Cs5AuSOSe [P4mm] | PBEsol (remark: doubtful: the cell and its end members may not have kept one structure) | energy of mixing ΔE_mix (reference states: Cs5AuO2Se and Cs5AuS2Se, both in space group P4/mmm) -7.435 meV/atom